{"compound": "tetragonal Mn3Co4As", "space_group": "I4/mmm", "method": "DFT (r2SCAN)", "heat of formation [eV atom⁻¹]": -0.20}
{"compound": "Zr4NbGa3", "space_group": "I4/mcm", "method": "DFT (r2SCAN)", "heat of formation [eV atom⁻¹]": -0.58}